Computed values

Formula, Space group, System, Theory, Remark, Result
"one Na atom on free-standing monolayer 1T-PtSe2 with two Se vacancies, one in each face and as close as they can be", -, -, r2SCAN+rVV10, not checked against measurements, barrier to pass through the sheet from where it lands 1.71 eV
porous organosilica glass (SiCOH) with Me/Si = 2/3 (simulation cell: Si27C18O45H54), -, one Cl2 molecule, transition-state theory on r2SCAN on r2SCAN+rVV10 geometries, "not checked against measurements; the glass is a bond-switching model; for the intact gas, which may also react with the glass; uncertain by an order of magnitude or more; a real film may be far more permeable; in some cells what the saddle joins is unconfirmed, or one of the path's saddles is unconfirmed, so the barrier may be too low, or the top is approximate, as no saddle converged, or a lower path may be missing, or the barrier is only a lower bound for its path", "log10 of the permeability in mol/(m s Pa) (dilute gas, 200 °C, median over 5 cells) -14.1; log10 of the permeability in mol/(m s Pa) (dilute gas, 400 °C, median over 5 cells) -14.1"
amorphous indium gallium zinc oxide with an atomic ratio of In:Ga:Zn = 4:1:1, -, "O atom (bonded to 2 In and 1 Ga; 3.73 Å from the defect) at interstitial H (charge +1; as a hydroxyl; nearest metals In at 2.7 Å, In at 2.8 Å, In at 2.9 Å, In at 3.0 Å and In at 3.1 Å)", r²SCAN, such values missed their lab check; a learned potential made the glass; includes a lasting rearrangement of the glass, quadrupole coupling C_Q of ¹⁷O 5.25 MHz; field-gradient asymmetry η 0.25
Langmuir–Hinshelwood step Ru(CH3CH(CH2)CH3)Cl(CO)3(ad) + H(ad) → RuCl(CO)3(ad) + CH3CH(CH3)CH3(ad) on RuAl(100) with Al termination, -, -, r2SCAN+rVV10//rev-vdW-DF2, this method puts whole depositions too far uphill, reaction energy (each species adsorbed separately) -1.08 eV
a-InGaZnO4 (cooling rate 3 K/ps), -, "Zn atom (bonded to 4 O; 3.64 Å from the defect) at an O vacancy (charge 0; the missing O was bonded to 2 Ga and 1 Zn; nearest metals Zn at 1.4 Å, Ga at 1.6 Å, Ga at 2.6 Å, Ga at 3.2 Å and Zn at 3.5 Å)", r²SCAN, such values missed their lab check; a learned potential made the glass, quadrupole coupling C_Q of ⁶⁷Zn -18.5 MHz; field-gradient asymmetry η 0.35
polar orthorhombic (Pca21) Hf0.5Zr0.5O2 with Sc on 12.5% of the cation sites and Nb on 12.5% of the cation sites, -, "zero stress, single Hf12Zr12Sc4Nb4O64 SQS cell, homogeneous polarization switching with polar and spacer layers interchanged", HSE06 on r2SCAN+rVV10 geometries, "not checked against measurements; may be too low, as this method's own top may lie elsewhere; another path to the same state is lower", switching barrier 32.2 meV per formula unit
β-Si3N4, -, "Sb at the N position, N site, CN = 3 (Si), d_avg = 1.74 Å, M = 0 μB (q = +4), 1 μB (q = +3)", HISS, it has rearranged away from the named sites; an unsure charge correction; such values missed their lab check, "relaxation energy (charge +4, from the geometry of charge +3) 0.95 eV; Huang Rhys factor (charge +4, from the geometry of charge +3) 25; effective phonon energy (charge +4, along the +4/+3 configuration coordinate) 31 meV; relaxation energy (charge +3, from the geometry of charge +4) 0.99 eV; Huang Rhys factor (charge +3, from the geometry of charge +4) 25; effective phonon energy (charge +3, along the +4/+3 configuration coordinate) 33 meV"
monoclinic (P21/c) ZrO2 with Nd on 18.8% of the cation sites and compensating vacancies on 4.69% of the O sites, -, "stress-free, one quasi-random Zr26Nd6O61 cell", HSE06 on r2SCAN+rVV10 geometries, not checked against measurements; 4f levels left out, computed band gap (counting any defect levels) 5.34 eV
slab of GaP(001)-2×2 with an adlayer of H atoms, -, "reaction As2(g) → As2* (adsorption of a growth species), one H on each dimer, 1.18 nm² cell", r2SCAN+rVV10, -, "change in the cell's outward dipole (with the molecule adsorbed, from the slab before adsorption) -0.03 e Å"
Ge–H bond-breaking reaction between the F⁻ anion and GeF3-H with water as solvent, -, "microsolvated by 3 extra waters, 1 mol/L etchant, associative route", ωB97M-V/C-PCM//B3LYP-D4, this method missed its lab check, "Gibbs energy of the reactant complex relative to the separated reactants (25 °C) 39.3 kJ/mol; Gibbs energy of the intermediate relative to the separated reactants (adduct, 25 °C) -39.3 kJ/mol; Gibbs energy of the second transition state relative to the separated reactants (Ge-F forms, Ge-H breaks and 3 H transfers, 25 °C) 57.1 kJ/mol; Gibbs energy of the product complex relative to the separated reactants (25 °C) -80.0 kJ/mol"
"c-CeO2(110) (fluorite, Fm-3m, free-standing slab, 8 cation layers)", -, "1 O per face in a 42 Å² surface unit cell, each replaced with 2 Cl", r2SCAN+rVV10, not checked against measurements, mean bond length of Cl bound to 1 cation (at the surface) 2.57 Å; mean Bader charge of Cl bound to 1 cation (at the surface) -0.59 e; mean bond length of Cl bound to 3 cations (at the surface) 2.92 Å; mean Bader charge of Cl bound to 3 cations (at the surface) -0.67 e; mean bond length of O bound to 3 cations (at the surface) 2.25 Å; mean Bader charge of O bound to 3 cations (at the surface) -1.12 e
gas-phase dissociation SnEt2Cl2 → SnEt2Cl + Cl, -, -, PBE0-D3(BJ)//ωB97X-D3(BJ), not checked against measurements, bond dissociation energy at 0 K 4.02 eV
amorphous In-Ga-Zn oxide (In:Ga:Zn = 5:1:3), -, O atom (of those within 4 Å) whose 1s level changes most at an O vacancy (charge 0), r2SCAN ΔSCF, not checked against measurements; a learned potential made the glass; some sites may ionize in a larger cell; some sites aren't minima in HSE06, "core-level O 1s binding-energy shift (relative to its element's mean in the defect-free film, mean over 15 sites) -0.05 eV; core-level O 1s binding-energy shift (relative to its element's mean in the defect-free film, lowest of 15 sites) -1.00 eV; core-level O 1s binding-energy shift (relative to its element's mean in the defect-free film, highest of 15 sites) 0.57 eV; scatter (1σ) of the core-level O 1s binding-energy shift (over 15 sites) 0.37 eV"
β-Ga2O3, #12, "complex of C at the O position and an O monovacancy, charge +1, spin 1/2, on the O site with 3 Ga at a mean 1.91 Å and the O site with 4 Ga at a mean 2.01 Å, about Cs symmetry, nucleus: O with 4 Ga at 1.87 to 2.18 Å, 2.83 Å from the atom with the most spin, mean of 2 alike", DD-PBE0 on HSE06 geometries, "this charge is never the stable one; the sign means little, as η is near 1", quadrupole coupling eQVzz/h of ¹⁷O 2.99 MHz
gaseous SnCl4(SMe2)⁻, -, "doublet, anion of: tetrachloro(dimethyl sulfide)tin", ωB97X-D3(BJ), -, shortest Sn-Cl distance (center to ligand) 2.402 Å; longest Sn-Cl distance (center to ligand) 2.516 Å; Sn-S distance 3.015 Å; smallest Cl-Sn-Cl angle 97 degrees; largest Cl-Sn-Cl angle 154 degrees; smallest Cl-Sn-S angle 81 degrees
the sublimation 1/4 Mo4F20(s) → MoF5(g), -, "molecular crystal, space group C2/m, 1 formula unit per primitive cell", rev-vdW-DF2, this method missed its lab check on differences between like compounds, change in zero-point energy on sublimation -4.1 kJ/mol